orthorhombic Br$_{3}$FPdTl$_{2}$ (space group Amm2, No. 38)
functional: r2SCAN+rVV10 shifted to the HSE06 gap
n(0): 2.17
electronic part of the relative permittivity (ε$_{el}$): 4.69
real refractive index (589 nm): 2.29
Δn (long-wavelength limit): 0.262
birefringence at 589 nm: 0.349
direct-transition absorption onset at α = 1 × 10⁴ cm⁻¹: 2.55 eV